Calculated properties

Ba₃Ga₂O₆ (space group I4/mmm); WC (remark: doubtful: it includes the strain energy of another functional's geometry); enthalpy of formation -2.5 eV/atom
Ti₄MoCu₃ (space group P4/mmm); DFT-PBEsol; enthalpy of formation -0.1 eV/atom
Ti5Pb3 (space group Cmmm); PET-OMat-S (machine-learned potential); enthalpy of formation 0.0 eV/atom
FrRb₂TaTe₄ (space group P4̄2c), P222 order with 33% unlike pairs; DFT-PBEsol; enthalpy of formation -0.7 eV/atom
PtAuSn₆ (space group R3̄); DFT-HSE06; enthalpy of formation -0.1 eV/atom
KHgNO₃Cl₂ (space group P6₃/mmc); DFT-PBEsol; enthalpy of formation -0.9 eV/atom
KMoBr₆ (space group R3̄m); MACE-MPA-0 (machine-learned potential) (remark: doubtful: it relaxed to a cell whose proportions differ from the given one's by over 8%); enthalpy of formation -1.0 eV/atom
Mg₂HfIn (space group P4/mmm); SCAN+rVV10; enthalpy of formation -0.2 eV/atom